Calculated properties

Compound  Symmetry  Functional  Result
Y3AlN  Pm-3m  r2SCAN  interband contribution to ε2 at 0.5 eV 0.00; interband contribution to ε2 at 0.75 eV 0.00; interband contribution to ε2 at 1 eV 0.29; interband contribution to ε2 at 1.25 eV 8.2; interband contribution to ε2 at 1.5 eV 16; interband contribution to ε2 at 2 eV 25
ZrAuZn  P-62m  r2SCAN  interband contribution to ε2 at 3 eV 14; interband contribution to ε2 at 5 eV 9.3
LaAu2Ge3  I4/mmm  r2SCAN  interband contribution to ε2 at 3 eV 14; interband contribution to ε2 at 5 eV 7.4
La2Rh3ZnSi4  P-4m2  r2SCAN  interband contribution to ε2 at 3 eV 9.7; interband contribution to ε2 at 5 eV 8.5
Ni5ZnAl6  Cmmm  r2SCAN  interband contribution to ε2 at 3 eV 11; interband contribution to ε2 at 5 eV 11
Ca2Ir2ZnAl3  Cm  r2SCAN  interband contribution to ε2 at 0.5 eV 63; interband contribution to ε2 at 0.75 eV 39; interband contribution to ε2 at 1 eV 26; interband contribution to ε2 at 1.25 eV 21; interband contribution to ε2 at 1.5 eV 19; interband contribution to ε2 at 2 eV 13
LaZn3Si2  C2/m  r2SCAN  interband contribution to ε2 at 0.5 eV 64; interband contribution to ε2 at 0.75 eV 49; interband contribution to ε2 at 1 eV 36; interband contribution to ε2 at 1.25 eV 34; interband contribution to ε2 at 1.5 eV 30; interband contribution to ε2 at 2 eV 25
CoGe2  Pnnm  r2SCAN  interband contribution to ε2 at 3 eV 23; interband contribution to ε2 at 5 eV 12
V2MnCoIr2Ga2  P-4m2  r2SCAN  interband contribution to ε2 at 0.5 eV 68; interband contribution to ε2 at 0.75 eV 38; interband contribution to ε2 at 1 eV 25; interband contribution to ε2 at 1.25 eV 21; interband contribution to ε2 at 1.5 eV 21; interband contribution to ε2 at 2 eV 18
Nb5RuIr4  P4/mmm  r2SCAN  interband contribution to ε2 at 3 eV 27; interband contribution to ε2 at 5 eV 14
NaCeAu2P2  P-3m1  r2SCAN  interband contribution to ε2 at 3 eV 13; interband contribution to ε2 at 5 eV 7.2
LaNiCuAl5  Imm2  r2SCAN  interband contribution to ε2 at 0.5 eV 31; interband contribution to ε2 at 0.75 eV 22; interband contribution to ε2 at 1 eV 23; interband contribution to ε2 at 1.25 eV 23; interband contribution to ε2 at 1.5 eV 28; interband contribution to ε2 at 2 eV 31
VCrB4  Immm  r2SCAN  interband contribution to ε2 at 3 eV 12; interband contribution to ε2 at 5 eV 8.3
MgNbRhIr  F-43m  r2SCAN  interband contribution to ε2 at 0.5 eV 87; interband contribution to ε2 at 0.75 eV 44; interband contribution to ε2 at 1 eV 17; interband contribution to ε2 at 1.25 eV 15; interband contribution to ε2 at 1.5 eV 19; interband contribution to ε2 at 2 eV 19
Sc3Cu4Si2  P-62m  r2SCAN  interband contribution to ε2 at 3 eV 12; interband contribution to ε2 at 5 eV 9.9
Zr10Al3Sb3  P-62m  r2SCAN  interband contribution to ε2 at 0.5 eV 36; interband contribution to ε2 at 0.75 eV 37; interband contribution to ε2 at 1 eV 30; interband contribution to ε2 at 1.25 eV 29; interband contribution to ε2 at 1.5 eV 25; interband contribution to ε2 at 2 eV 22
Ca2Rh5SiB2  P4/mbm  r2SCAN  interband contribution to ε2 at 0.5 eV 59; interband contribution to ε2 at 0.75 eV 31; interband contribution to ε2 at 1 eV 20; interband contribution to ε2 at 1.25 eV 17; interband contribution to ε2 at 1.5 eV 16; interband contribution to ε2 at 2 eV 16
CaAuGa4  Cmcm  r2SCAN  interband contribution to ε2 at 0.5 eV 97; interband contribution to ε2 at 0.75 eV 76; interband contribution to ε2 at 1 eV 57; interband contribution to ε2 at 1.25 eV 43; interband contribution to ε2 at 1.5 eV 43; interband contribution to ε2 at 2 eV 28
CaMg8Ag4  I4/mmm  r2SCAN  interband contribution to ε2 at 0.5 eV 164; interband contribution to ε2 at 0.75 eV 58; interband contribution to ε2 at 1 eV 37; interband contribution to ε2 at 1.25 eV 19; interband contribution to ε2 at 1.5 eV 13; interband contribution to ε2 at 2 eV 8.1
Ca2Ni5Ga4  Fmmm  r2SCAN  interband contribution to ε2 at 3 eV 9.4; interband contribution to ε2 at 5 eV 5.9
Mn3FeN  Pm-3m  r2SCAN  interband contribution to ε2 at 3 eV 13; interband contribution to ε2 at 5 eV 7.1
Pt5Cu2In  Pbam  r2SCAN  interband contribution to ε2 at 3 eV 10; interband contribution to ε2 at 5 eV 5.4
Pd2HfIn  P4/mmm  r2SCAN  interband contribution to ε2 at 3 eV 9.7; interband contribution to ε2 at 5 eV 12
MgHf5  P-62m  r2SCAN  interband contribution to ε2 at 3 eV 16; interband contribution to ε2 at 5 eV 6.0